First-principles data

* zinc-blende GaP, As substitutional on Ga (AsGa), charge -1, spin 1/2, about C3v symmetry, nucleus: P with 3 Ga at 2.33 to 2.35 Å and 1 As at 2.42 Å, 2.42 Å from the atom with the most spin, mean of 3 alike: DD-PBE0 on HSE06 geometries (remark: a mean over unlike nuclei or directions; the isotropic part lacks core polarization) isotropic component of the phosphorus-31 hyperfine tensor 84.8 MHz, ³¹P anisotropic hyperfine coupling constant b (A∥ = a + 2b) 38.6 MHz
* O vacancy holding one H in amorphous In-La oxide (In:La = 5:1), charge state 0, H bonded to In (1.87 Å) and La (2.53 Å), closest O 2.77 Å away from H: r²SCAN (remark: a learned potential made the glass) H Bader charge -0.49 e